{"compound": "MgHgO2", "space_group": "R-3m", "method": "SG4", "remark": "without LO-TO splitting", "top optical phonon [cm⁻¹]": 665}
{"compound": "Al₅N₂P₃", "space_group": "R3m", "system": "uniaxial strain ε = -2.4% along [112̄0]", "method": "BEEF-vdW", "remark": "without LO-TO splitting", "top optical phonon [cm⁻¹]": 702}
{"compound": "LiGaSeS", "space_group": "I212121", "system": "-0.75% biaxial strain in the (001) plane", "method": "CHGNet 0.3.0 (machine-learned potential)", "remark": "without LO-TO splitting", "top optical phonon [cm⁻¹]": 307}
{"compound": "Al₂CuAuO₄", "space_group": "P6̄m2", "system": "under 4 GPa pressure", "method": "GGA-PBEsol", "remark": "without LO-TO splitting", "top optical phonon [cm⁻¹]": 822}